Within LDA, the (100) Pd8PtZn2 surface in C2/m (d_slab = 20.1 Å) (remark: doubtful: it includes the strain energy of another functional's geometry) is found to have a surface energy per unit area of 2.43 J/m². Within r²SCAN, the (11-20) Cd4HgSTe4 surface in R3m (d_slab = 4.5 Å) is found to have a surface energy per unit area of 0.20 J/m². the (010) Ga4Sr3 surface in Immm (d_slab = 4.7 Å) was studied in GGA-PBEsol, where its surface energy per unit area equals 0.72 J/m². The (110) surface of Ag13In2 in P-1 (7.8 Å film) was studied in PET-OMAD-S (machine-learned potential), where its surface energy per unit area equals 1.14 J/m². The (010) surface of Y5ZrSb6 in C2/m (6.4 Å film) was studied in rev-vdW-DF2 (remark: doubtful: it includes the strain energy of another functional's geometry), where its surface energy per unit area equals 1.25 J/m². The (0001) surface of MnFe2Ni2 in R-3m (4.0 Å film) was studied in r²SCAN, where its surface energy per unit area equals 2.07 J/m². The (010) surface of SrWO4 in P2/c (5.8 Å film) was studied in r²SCAN (remark: doubtful: it includes the strain energy of another functional's geometry), where its surface energy per unit area equals 0.47 J/m². Within GGA-PBEsol, the (10-10) Fe2NiPt surface in R-3m (d_slab = 4.5 Å) is found to have a surface energy per unit area of 2.25 J/m². the (11-20) AlGeP surface in P3m1 (d_slab = 7.8 Å) was studied in GGA-PBEsol, where its surface energy per unit area equals 1.00 J/m². The (11-20) surface of BaAuGa2 in R-3m (6.6 Å film) was studied in r²SCAN, where its surface energy per unit area equals 0.65 J/m². Within LDA, the (110) CuHfTi surface in P4/nmm (d_slab = 4.3 Å) (remark: doubtful: it includes the strain energy of another functional's geometry) is found to have a surface energy per unit area of 2.30 J/m². the (010) AlBa2PSi surface in P21/m (d_slab = 13.0 Å) was studied in HSE, where its surface energy per unit area equals 0.73 J/m². Within vdW-DF-cx, the (010) CuLa2Pd surface in Amm2 (d_slab = 7.9 Å) (remark: doubtful: it includes the strain energy of another functional's geometry) is found to have a surface energy per unit area of 1.31 J/m². the (101) Bi3Pd4 surface in I4/mmm (d_slab = 7.0 Å) was studied in MACE-MPA-0 (machine-learned potential), where its surface energy per unit area equals 0.77 J/m². Within PET-OMat-S (machine-learned potential), the (001) orthorhombic AgCl2Cs surface (d_slab = 8.3 Å) is found to have a surface energy per unit area of 0.11 J/m². the (11-20) LaRbS2 surface in R-3m (d_slab = 8.5 Å) was studied in CHGNet 0.3.0+D3(BJ) (machine-learned potential), where its surface energy per unit area equals 0.65 J/m². the (100) BaO2Zn surface in Pna21 (d_slab = 15.8 Å) was studied in GGA-PBEsol, where its surface energy per unit area equals 0.46 J/m². the (100) ordered Ga0.6Al0.4P surface in C2 (d_slab = 12.9 Å) was studied in PET-OMat-S (machine-learned potential), where its surface energy per unit area equals 1.22 J/m². the (101) Au3BiMg2 surface in P4/mmm (d_slab = 15.8 Å) was studied in OFR2 (remark: doubtful: it includes the strain energy of another functional's geometry), where its surface energy per unit area equals 0.91 J/m². the (10-10) AuCuSn2 surface in P-3m1 (d_slab = 3.7 Å) was studied in HSE (remark: doubtful: it includes the strain energy of another functional's geometry), where its surface energy per unit area equals 0.57 J/m². Within r²SCAN, the (010) MgS3Zn2 surface in Imm2 (d_slab = 17.4 Å) is found to have a surface energy per unit area of 0.54 J/m². the (110) AgAl5Ti4 surface in P4/mmm (d_slab = 6.0 Å) was studied in vdW-DF3-opt1 (remark: doubtful: it includes the strain energy of another functional's geometry), where its surface energy per unit area equals 1.78 J/m². Within r2SCAN+SOC, the (001) surface of HfTi2Sb in Cmcm (5.9 Å film) (remark: doubtful: it includes the strain energy of another functional's geometry) is found to have a surface energy per unit area of 1.92 J/m². Within HSE, the (110) MgSc4Y5 surface in P4/mmm (d_slab = 9.7 Å) (remark: doubtful: it includes the strain energy of another functional's geometry) is found to have a surface energy per unit area of 1.04 J/m².